amorphous 4:2:3 indium-gallium-zinc oxide, In atom (neighbours O at 2.06, 2.07, 2.11, 2.11 and 2.45 Å; nearest metal Zn at 3.19 Å; 5.25 Å from the defect) at an O vacancy holding one H (charge 0; as H on metal; the missing O was bonded to 3 In and 1 Zn; nearest metals In at 1.9 Å, In at 2.4 Å, Zn at 2.5 Å, In at 2.6 Å and Zn at 3.6 Å)
functional: HSE06 on r2SCAN geometries
remark: not checked against measurements; a learned potential made the glass; it may ionize in a larger cell; this method's Ga and In couplings were 30 to 70% too small in two measured radicals; the isotropic part lacks core polarization; this form is never the stable one in HSE06
isotropic ¹¹⁵In hyperfine coupling: 174 MHz
principal ¹¹⁵In hyperfine value (smallest in size): 170 MHz
principal ¹¹⁵In hyperfine value (middle in size): 171 MHz
principal ¹¹⁵In hyperfine value (largest in size): 180 MHz

reaction Ir(CH2CHCH2)3(g) → Ir(s) + 2 CH2CCH2(g) + 3/2 C2H2(g) + 2 H2(g)
functional: ωB97M-V with measured sublimation enthalpies
remark: this method missed its lab check
reaction enthalpy at 298 K: 4.98 eV

pristine Ni(111), ordered monolayer of the carboxylic acid C13H10O2 (R-COOH → RCOO* + ½ H2, R = biphenyl-4-yl), 3.85 molecules per square nanometre, with 2 in the computational cell
functional: rev-vdW-DF2
remark: not checked against measurements
reaction energy per molecule (from the uncoated surface and the gas, negative if favourable): -1.52 eV
reaction energy per area (from the uncoated surface and the gas, negative if favourable): -5.8 eV/nm²
work function of the uncoated surface: 5.37 eV

fluorine out-diffusion at the Si-terminated C49-TiSi2(021) surface, axes a < c < b, the most weakly bound atom of an adsorbed layer of 9.8 F atoms/nm² (8 per cell), with the others left on the surface, from its most stable site 2.37 to 4.73 Å deep to that up to 2.37 Å deep
functional: BEEF-vdW on rescaled rev-vdW-DF2 geometries
remark: not checked against measurements; the real surface would probably be partly covered by its own adatoms; a lower minimum on the inner side makes the barrier from there higher; the saddle leads to a state with a displaced host atom; not the effective barrier, as the route passes a lower minimum that would trap the atom
energy of the saddle point relative to the starting site (without zero-point energy): 0.05 eV

wurtzite GaN (P63mc), In on Ga's site next to Li on Ga's site, charge -1, spin 1/2, about Cs symmetry, nucleus: Ga with 4 N at 1.93 to 1.96 Å, 1.94 Å from the atom with the most spin, mean of 2 alike
functional: PBEsol on HSE06 geometries
remark: the isotropic part lacks core polarization
isotropic ⁶⁹Ga hyperfine coupling a: -65.1 MHz
axial ⁶⁹Ga hyperfine coupling b (A∥ = a + 2b): -1.30 MHz

gas-phase reaction MoF6 + Si(NH2)4 → Mo(NHSi(NH2)3)F5 + HF, second reactant: a molecular model of an amino group; surface modeled: silicon nitride
functional: PBE0-D3(BJ)//ωB97X-D3(BJ)
remark: not checked against measurements; the new group bends back onto the metal, which a surface may not allow
reaction enthalpy at 298 K: -1.2 kJ/mol

H-terminated Ge(111) (one H per surface Ge atom), etch step (*Ge)3Ge(OCH3) + H2O(g) → (*Ge)2Ge(OCH3)(OH) + *GeH (H2O breaking the Ge-Ge back bond), simulation cell of 1.25 nm²
functional: transition-state theory on r2SCAN+rVV10
remark: this method missed its lab check on barriers
log10 of the rate of crossing the barrier in s⁻¹ (from the gas at 1 Torr, per free site, 25 °C): -25.2
log10 of the rate of crossing the barrier in s⁻¹ (from the gas at 1 Torr, per free site, 250 °C): -13.4
log10 of the rate of crossing the barrier in s⁻¹ (from the gas at 1 Torr, per free site, 600 °C): -6.9
log10 of the rate constant of crossing the barrier in s⁻¹ (from the adsorbed state, 25 °C): -21.1
log10 of the rate constant of crossing the barrier in s⁻¹ (from the adsorbed state, 250 °C): -7.2
log10 of the rate constant of crossing the barrier in s⁻¹ (from the adsorbed state, 600 °C): 0.2

amorphous 2:3:1 indium-gallium-zinc oxide, Ga atom (bonded to 4 O; to 5 O without the defect; 2.57 Å from the defect) at interstitial H (charge +1; as a hydroxyl; nearest metals Ga at 2.6 Å, Zn at 2.6 Å, In at 2.7 Å, In at 2.7 Å and In at 2.7 Å)
functional: LAK on r2SCAN geometries
remark: such values missed their lab check; a learned potential made the glass; the structure isn't a minimum in HSE06; includes a lasting rearrangement of the glass
quadrupole coupling C_Q of ⁷¹Ga: 32.1 MHz